| Formula | Case | Functional | Remark | XPS chemical shift ΔEb of the Ga 2p level relative to its mean in the defect-free film [eV] |
|---|---|---|---|---|
| Ga-Zn-O in the amorphous phase (Ga:Zn at. ratio 5:1) | Ga atom (with a share of the trapped electrons; neighbours O at 1.89, 1.94 and 1.95 Å; nearest metal Ga at 2.49 Å; 2.39 Å from the defect) at interstitial H (charge -1; as a hydroxyl; nearest metals Ga at 2.4 Å, Ga at 2.5 Å, Ga at 2.6 Å, Ga at 2.6 Å and Ga at 2.9 Å) | LAK ΔSCF on r2SCAN geometries | not checked against measurements; a learned potential made the glass; metals trap two of the electrons; includes a lasting rearrangement of the glass; without the cell's charged background, about 0.2 eV higher per unit of positive charge | -0.13 |